First-principles data

formula & space group & system & theory & remark & result \\
\hline
bixbyite In₂O₃ & - & N on the O site complexed with Ga on the In site, charge +2, spin 1/2, on the In site with 6 O at a mean 2.19 Å, about C1 symmetry, nucleus: N with 1 O at 1.36 Å, 1 Ga at 1.92 Å and 1 In at 2.54 Å, part of the defect and with the most spin & DD-PBE0 on HSE06 geometries & - & isotropic hyperfine parameter A_iso of ¹⁴N 30.0 MHz; ¹⁴N anisotropic hyperfine constant b (A∥ = a + 2b) 35.7 MHz; e²Qq/h (¹⁴N) -5.05 MHz; spin density integrated over the atom's Voronoi cell 0.709 electrons \\
Ni on the Cu site at the (112)[11̄0] symmetric tilt grain boundary of θ-CuAl₂ & - & solute coverage 1.21 atoms/nm² & LAK + Landauer transport & the same calculation in r2SCAN missed its lab check on pure metals' clean boundaries; may include another fault beside the boundary; a lower structure may exist; may not be converged & ΔRA relative to the clean boundary 0.018 fΩ m²; specific resistance 0.631 fΩ m²; electron reflection coefficient R (mean) 38.0 %; G/A (Landauer) 0.6032 ×10¹⁵ S/m² \\
the gas-phase dissociation NbCl5(NCMe)⁺ → NbCl4(NCMe) + Cl⁺ & - & NCMe: acetonitrile & ωB97M-V//ωB97X-D3(BJ) & not checked against measurements & ΔE_diss(0 K) 6.34 eV \\
wurtzite ZnO & P6₃mc & Zn monovacancy complexed with Sc on the Zn site, in the lowest-energy configuration along its migration path & GGA-PBEsol & a rival form or path lies close; not checked against measurements & Ω_rel for q = -1 with E_F at the valence-band maximum 1.1 Å3; ΔV_rel (q = -1, E_F = E_C) -0.5 Å3 \\
formation of [Hf(C₄H₆NO₄)(OH)₃(H₂O)₂] and H₂O from [Hf(OH)₄(H₂O)₂] and C₄H₇NO₄ in aqueous solution & - & ligand, in any protonation state: L-aspartate & ωB97M-V/C-PCM//B3LYP-D4 with no outer waters & not checked against measurements, and ωB97M-V/SMD's mean absolute error on binding constants is 9.3 log units & logarithm of the equilibrium constant (log_10 K) at 25 °C 9.2 \\
gas-phase dissociative electron attachment e⁻ + GeMe3(NiPr2) → GeMe3⁻ + NiPr2 & - & - & ωB97M-V//ωB97X-D3(BJ) & not checked against measurements & thermodynamic threshold energy at 0 K 1.91 eV \\
otherwise clean Si(001)-2×1, with its top three layers of Ge & - & reaction Cl* + H* → HCl(g) (recombinative desorption) at the two atoms of one dimer (Ge-Cl and Ge-H), 2.36 nm² cell & HSE06-D3(BJ)//r2SCAN+rVV10 & r2SCAN+rVV10 missed its lab check on barriers & activation energy 1.66 eV; reverse barrier height with respect to the products in their adsorbed state 0.14 eV; maximum uphill energy along the full pathway through desorption, from any state to any later one 1.87 eV \\
Re cluster of 6 atoms on the Si(111) surface, each top Si site bearing a single CH₃ & - & lowest-energy structure found, unreacted with the surface & HSE06+D3(BJ)//r2SCAN+rVV10 & the same calculation in r2SCAN+rVV10 missed its lab check & mean adsorption energy per atom relative to free atoms (positive = exothermic) 3.73 eV \\
initially bare TiN(100), then modified (N replaced by O: 2.8 per nm²) & - & recoil ejection of Ti from the surface, kick along the outward normal to the Ti atom, which has 3 Ti-N and 2 Ti-O bonds to the surface and lies 0.22 Å below the highest atom, 0.71 nm² cell at 0 K, one trajectory after a recoil of 8.224 eV & r2SCAN molecular dynamics & - & potential energy change at 108.16 fs 6.85 eV; potential energy change at 136.23 fs 7.07 eV; potential energy change at 167.1 fs 7.10 eV \\
CdI2-type HfS₂ & - & Ni on the Hf site & r2SCAN+rVV10 with HSE06 band edges & less sure for a partly filled d or f shell; a charge may not be stable; this method missed its lab check & acceptor ionization energy (0/-) 0.79 eV; (0/-) charge transition level below the CBM 1.07 eV; (-/2-) charge transition level above the VBM 0.94 eV; (-/2-) charge transition level below the CBM 0.92 eV \\
anatase TiO₂ & I4₁/amd & Ti monovacancy, spin state with total moment 0 μB for defect charge -2 and 1 μB for defect charge -3, metastable form of the defect at charge -2 & HISS & one charge is never the lowest (negative U); a lower electronic state was found; one vibration describes it poorly; from an extrapolated curve; such values missed their lab check & Huang–Rhys S of the final charge state -3 after a vertical transition at the geometry of charge state -2 110 \\
Si₂Ge≡Si• centre near the HfO₂/SiO₂/Si₀.₇₅Ge₀.₂₅(001) interface, Si₀.₇₅Ge₀.₂₅ pseudomorphically strained to Si & - & 0.4 Å into the Si0.75Ge0.25 from interface 1, the upper (001) face of Si0.75Ge0.25 against SiO2, total charge 0, reaction: Si-H + H2O → Si-OH + H2 & RPBE & one path at one site in one model; more than one step, with one saddle converged; not checked against measurements & ΔE_TS relative to a lone neutral passivated DB and H₂O gas 1.73 eV \\
interstitial C near the interface of amorphous Al2O3 on amorphous InGaZn4O7 & - & 0.1 Å into the amorphous Al2O3 from interface 2, bonded to 2 O + 1 Zn at charge +3, bonded to 1 Ga + 1 O + 1 Zn at charge 0 & HISS & one site in one model; one charge is only metastable; includes a wider rearrangement of the stack; the defect moves or rebonds away from this site; the same calculation in HSE06 missed its lab check & defect level (+2/+1) above E_V of a-InGaZn₄O₇ 5.45 eV; defect level (+2/0) above E_V of a-InGaZn₄O₇ 4.45 eV \\
B on Ti's site in amorphous TiSi & - & mean over sites & RPBE on r2SCAN geometries & not checked against measurements; a learned potential made the glass & energy of substitution with B and Ti chemical potentials taken from the bulk elements 2.38 eV \\
WS₂ & - & W recoil, 2H, struck atom bonded to 6 S, 150-atom supercell, T = 0 K, r2SCAN+rVV10 lattice, kick direction near 3° off [101̄0], 65° from pointing at a bonded neighbour, straight-line path 1.4 Å from the W atom 2.8 Å in front, one run after a 35.7 eV kick & r2SCAN molecular dynamics & - & PKA displacement at t = 1055.81 fs 2.40 Å \\
B₂H₆ on hydroxylated monoclinic HfO₂(001) with 7.6 bridging OH per nm² & - & coverage 0.95 per nm², reacted: 1 of its B on 1 O, 1 of its H on 1 Hf, rearranged, and in the adsorbate 1 B-H bond opened & ωB97M-V//r2SCAN+rVV10 & not checked against measurements; other products may be lower & E_ads for reactive adsorption from the gas phase (negative if exothermic) -1.12 eV \\
step in which adsorbed CH₂CHCH(CH₂)O and adsorbed O react to give adsorbed CH₂CCH(CH₂)O and adsorbed OH on Rh(100) & - & - & harmonic transition-state theory on rev-vdW-DF2 & this method missed its lab check on barriers & 200 °C forward rate constant per site at unit coverages, log10(k/s⁻¹) 0.7; 300 °C forward rate constant per site at unit coverages, log10(k/s⁻¹) 2.8; 400 °C forward rate constant per site at unit coverages, log10(k/s⁻¹) 4.3; log10 k_b (s⁻¹ per site, unit coverages) at 300 °C 3.9 \\
amorphous multicomponent oxide with In, Ga and Zn cations in a mole ratio of 5:1:6 & - & In atom (bonded to 6 O; 3.92 Å from the defect) at an O vacancy holding two H (charge 0; as two H on metals; the missing O was bonded to 4 Zn; nearest metals Zn at 1.9 Å, Zn at 1.9 Å, Zn at 1.9 Å, Zn at 2.2 Å and Ga at 3.5 Å) & HSE06 on r2SCAN geometries & such values missed their lab check, which had only other elements; a learned potential made the glass; the sign means little, as η is near 1 & ¹¹⁵In quadrupolar coupling constant C_Q 153 MHz \\
zinc blende GaN co-doped with 8.33% Ca and 4.17% Nb on the cation sites & - & 0 GPa, Ga₄₂Ca₄Nb₂N₄₈ quasirandom supercell, single configuration & HSE06 on r2SCAN+rVV10 geometries & not checked against measurements & highest occupied level relative to that of the wurtzite phase, aligned at the anions 0.34 eV; shift of the conduction band minimum from its wurtzite-phase value, referenced to the anions -0.21 eV \\
wurtzite GaN & P63mc & Be on Ga's site next to Mn on Ga's site, charge +1, spin 1, about Cs symmetry, nucleus: Ga with 4 N at 1.93 to 2.02 Å, 3.2 Å from the atom with the most spin, mean of 2 alike & HSE & the isotropic part lacks core polarization & gallium-69 contact hyperfine constant 27.5 MHz; Ga-69 dipolar hyperfine constant A_dip (A∥ = A_iso + 2A_dip) 1.62 MHz \\
amorphous multicomponent oxide with In, Ga and Zn cations in a mole ratio of 3:2:1 & - & O atom (bonded to 2 In, 1 Ga and 1 Zn; 3.98 Å from the defect) at interstitial H (charge +1; as a hydroxyl; nearest metals Ga at 2.2 Å, Ga at 2.4 Å, Zn at 2.5 Å, In at 3.0 Å and In at 3.0 Å) & r²SCAN & not checked against measurements; a learned potential made the glass; without the cell's charged background, about 0.2 eV higher per unit of positive charge; with the core hole its sign may differ & initial-state O 1s binding energy relative to the average for oxygen in the defect-free film 0.28 eV; initial-state O 1s core-level shift (CLS) from the same atom's binding energy in the pristine structure 0.44 eV \\
W₂C & P3̄1m & Cl bound to the W vacancy, Cl at W vacancy, 3 W and 5 C neighbours, host C displaced off lattice sites, vacancy formation included, Cl from HCl releasing H₂, elemental W reference & r2SCAN+rVV10 on rescaled r2SCAN geometries & not checked against measurements & energy of solution ΔE_sol (ZPE not included) 3.69 eV; energy of solution corrected for zero-point vibrations using r2SCAN frequencies 3.70 eV \\
h-BN & P6₃/mmc & Si on the B site complexed with Al on the B site, at the measured lattice, charge +1, atom: Si with 4 N at 1.63 to 1.98 Å, part of the defect & PBEsol ΔSCF on r2SCAN geometries & such values missed their lab check; the frozen core may make Si's shifts 10 to 20% too large & Si 2p core-level binding energy shift relative to substitutional Si on the B site in charge state +1 -0.35 eV \\
parallel bilayer of GaSe-type AlS in AbbA BccB stacking & - & sites labeled bottom to top, uppercase for anions and lowercase for cations & HSE06 on r2SCAN+rVV10 geometries & not checked against measurements & calculated VBM–CBM gap 2.57 eV \\
β-Si3N4(0001) with 6.0 NH2 and 6.0 NH per nm² & - & C atom (in C2H10HfN3; bonded to 3 H and N; one of 2 alike) of the adsorbed product of the step N-Hf(NH2)(NMe2)2* + NH3 → N-Hf(NH2)2(NMe2)* + HNMe2 (earlier: Hf(NMe2)4 binds at N-H and loses NMe2 as HNMe2, then NH3 replaces the grafted group's NMe2 with NH2, releasing HNMe2), coverage 0.67 per nm² & r2SCAN ΔSCF on r2SCAN+rVV10 geometries & not checked against measurements; the product may have lower forms & core-level shift of C 1s, referenced to C bonded to 3 H and N in isolated Hf(NMe2)4, mean of 8 such atoms -1.78 eV; ΔE_IS(C 1s) relative to C bonded to 3 H and N in gaseous Hf(NMe2)4, averaged over 8 such atoms -0.92 eV; final-state part of the C 1s binding-energy shift vs. the mean of 8 C atoms bonded to 3 H and N in gas-phase Hf(NMe2)4 -0.86 eV \\
ordered Hf₀.₅Zr₀.₅O₂ & Pc & W on the Hf site complexed with N on the O site, polar orthorhombic phase, Hf and Zr in alternate (001) planes, charge 0, spin 1/2, on the O site with 2 Hf and 1 Zr at a mean 2.11 Å, about C1 symmetry, nucleus: N with 1 W at 1.77 Å, 1 Hf at 2.26 Å and 1 Zr at 2.33 Å, part of the defect, 1.77 Å from the atom with the most spin & HSE & - & atomic p spin population ρ_p (PAW sphere) -0.044 electrons \\
bond-breaking step BH₃* → BH₂* + H* on chlorine-precovered ruthenium (0001), 6.9 Cl nm⁻² & - & supercell area of 1.02 nm² & harmonic transition-state theory on rev-vdW-DF2 & this method missed its lab check on clean surfaces' barriers; the saddle has no imaginary mode on a rigid slab; the saddle is mainly another motion than the bond's breaking & log10 of the forward rate coefficient in s⁻¹ at 200 °C 11.6; log10 of the forward rate coefficient in s⁻¹ at 300 °C 11.8; log10 of the forward rate coefficient in s⁻¹ at 400 °C 12.0; log10 k_b (s⁻¹ per site, unit coverages) at 300 °C 8.6 \\
the gas-phase dissociation Y(OH)(OEt)2⁻ → Y(OH)(OEt) + OEt⁻ & - & - & ωB97M-V//ωB97X-D3(BJ) & not checked against measurements & ΔE_diss(0 K) 3.51 eV \\
I-doped ferromagnetic Ni(100) (one Ni site substituted, 3.4 Å below the surface) & - & - & rev-vdW-DF2 & this method missed its lab check on pure metals & formation energy of substitutional I on the Ni site, with μ_I from gas-phase HI − ½ H₂ and μ_Ni from ferromagnetic bulk Ni 2.05 eV; ΔE_seg (this site minus the equivalent site at 5.2 Å depth) 0.01 eV \\
Cl_i defect in amorphous In-Zn oxide, cation ratio In:Zn = 1:2 & - & site average & DD-PBE0 & a learned potential made the glass; not checked against measurements; a lower hop is often missed; one hop doesn't show how mobile it is; the sites that gave a value needn't be typical & minimum hopping barrier E_b of Cl in charge state -1 1.04 eV \\
amorphous multicomponent oxide with In, Ga and Zn cations in a mole ratio of 5:1:3 & - & Zn atom (bonded to 4 O; 3.25 Å from the defect) at an O vacancy (charge +2; the missing O was bonded to 2 In and 1 Ga; nearest metals In at 1.4 Å, In at 2.5 Å, Zn at 2.9 Å, Ga at 3.0 Å and Zn at 3.3 Å) & r²SCAN & not checked against measurements; a learned potential made the glass; includes a lasting rearrangement of the glass; without the cell's charged background, about 0.2 eV higher per unit of positive charge; with the core hole its sign may differ & initial-state Zn 1s binding energy relative to the average for zinc in the defect-free film 0.30 eV; initial-state Zn 1s core-level shift (CLS) from the same atom's binding energy in the pristine structure 0.15 eV \\
(011̄2) InF₃ & - & ligand transfer F* + TiCl4 → Cl* + TiFCl3, which hands Cl to a top In atom (originally bonded to 6 F; already with 2 Cl in place of as many F), 1.17 nm² supercell & ωB97M-V//r2SCAN+rVV10 & r2SCAN+rVV10 missed its lab check on barriers; a lower path may exist; no saddle was found; the ligand ends on another atom & intrinsic barrier from the adsorbed state 1.64 eV \\